Calculated properties

r2SCAN run on low-density a-InGaZnO4 (ρ = 4.75 g/cm³), O atom (neighbours Ga at 1.91 Å (which has 4 O), Zn at 2.02 Å (4 O), In at 2.18 Å (4 O), In at 2.21 Å (5 O); 3.13 Å from the defect) at an O vacancy holding one H (charge 0; as H on metal; the missing O was bonded to 1 In, 1 Ga and 1 Zn; nearest metals In at 1.7 Å, Zn at 2.2 Å, Zn at 3.2 Å, In at 3.4 Å and Ga at 3.4 Å) (remark: not checked against measurements; a learned potential made the glass; this form is never the stable one in HSE06) finished: contact hyperfine parameter for O-17 = -63.5 MHz, smallest-magnitude principal value of the ¹⁷O hyperfine tensor = -52.5 MHz, intermediate-magnitude ¹⁷O A-tensor principal component = -52.9 MHz, largest-magnitude ¹⁷O A-tensor principal component = -85.1 MHz